Computed values

## Pb4SnSe5 (I4/mmm)
PBE results
second-order elastic constant C44: 18.34 GPa
ν_VRH: 0.247
longitudinal sound speed in the polycrystalline material: 3.386 km s⁻¹
transverse sound velocity vt of the polycrystalline aggregate: 1.962 km s⁻¹
Debye temperature ΘD from the average sound velocity: 208.7 K